Simulation summary

1. cubic LiAg₂Ge (Fm3̄m, cubic), cell and coordinates from the r²SCAN meta-GGA: GGA-PBEsol vF (Fermi-surface average) 10.2 ×10⁵ m/s
2. hexagonal YSi₂, cell and coordinates from the r²SCAN meta-GGA: GGA-PBEsol (remark: the lattice has imaginary phonons at 295 K in one or more functionals) vF (Fermi-surface average) 7.63 ×10⁵ m/s
3. orthorhombic BaCd₂ (Imma, orthorhombic), r²SCAN geometry, a < b < c setting: LAK vF (Fermi-surface average) 5.04 ×10⁵ m/s
4. orthorhombic LaRhZn (Pnma, orthorhombic), after r2SCAN structural relaxation, unit cell with b < a < c: GGA-PBEsol vF (Fermi-surface average) 3.56 ×10⁵ m/s